Crystal & Space group & Functional & Remark & Result & measured \\
\hline
B3Mo2 & Imm2, orthorhombic & SevenNet-l3i5 (machine-learned potential) & without LO-TO splitting & top optical phonon 747 cm⁻¹ & - \\
CaC2-type barium dioxide & - & G0W0+BSE & - & binding energy of the lowest direct exciton 0.714 eV; energy of the lowest bright exciton 3.752 eV; refractive index at 589 nm with excitons 1.859 & refractive index 1.775 (at 589 nm, middle principal value) \\